First-principles data

KBa (Pm-3m) by optB88-vdW => density of electronic states g(E) within roughly 0.4 eV on either side of the Fermi level 1.132 states/eV per atom, directionally averaged bare plasma frequency 3.215 eV, bulk resistivity × MFP, directional mean 24.30 10⁻¹⁶ Ω m²
trigonal Sn4Cu3Au (P-3m1, No. 164), germanium substituting for tin (GeSn) (next to 3 Au and 3 Cu), doped with 25% germanium by PBE => density of electronic states g(E) within roughly 0.4 eV on either side of the Fermi level 0.332 states/eV per atom
rhombohedral Y2Mg (R32, No. 155) by PBE => density of electronic states g(E) within roughly 0.4 eV on either side of the Fermi level 1.342 states/eV per atom
Ti4O5 (I4/m) by GFN1-xTB (tight binding) => density of electronic states g(E) within roughly 0.4 eV on either side of the Fermi level 1.843 states/eV per atom
monoclinic PdPTe (Cm, No. 8), neutral tellurium antisite on the palladium site (TePd), calculated in a cell of 24 atoms by LDA => density of electronic states g(E) within roughly 0.4 eV on either side of the Fermi level 0.393 states/eV per atom
tetragonal AlNi6Si (P4/mmm, No. 123) by PBE (remark: doubtful) => density of electronic states g(E) within roughly 0.4 eV on either side of the Fermi level 0.727 states/eV per atom, spin polarisation of the electronic states near the Fermi level -20.49 %
lautite (CuAsS), zinc substituting for copper (ZnCu), doped with 25% zinc by LAK => density of electronic states g(E) within roughly 0.4 eV on either side of the Fermi level 0.095 states/eV per atom
hexagonal ZnAu5Pt6 (P-6m2, No. 187), silver substituting for gold (AgAu) (site 2 of 3), doped with 6.67% silver by PBE => density of electronic states g(E) within roughly 0.4 eV on either side of the Fermi level 0.515 states/eV per atom
MgPt3N3F3 (Pm) by LDA => density of electronic states g(E) within roughly 0.4 eV on either side of the Fermi level 0.339 states/eV per atom
W2Ta2S3Se5 (P3m1) by LDA => density of electronic states g(E) within roughly 0.4 eV on either side of the Fermi level 0.374 states/eV per atom
monoclinic MoZrS4 (Cm, No. 8) by PBE+D3(BJ) (remark: doubtful) => density of electronic states g(E) within roughly 0.4 eV on either side of the Fermi level 0.204 states/eV per atom
tetragonal AuSrSi3 (I4mm, No. 107) by RPBE => density of electronic states g(E) within roughly 0.4 eV on either side of the Fermi level 0.282 states/eV per atom